Calculated properties

r²SCAN predicts that S at a vacancy trap on the Al sublattice of rhodium aluminide (RhAl) (Pm-3m, cubic) (sulfur with 8 Rh and 5 Al in its coordination shell) (remark: not checked against measurements; the small cell strains the interstitial, raising its energy) has a binding energy of interstitial S to the vacancy (positive if they attract, without zero-point energy) of 3.46 eV and a binding energy of interstitial S to the vacancy (positive if they attract, with zero-point energy) of 3.50 eV.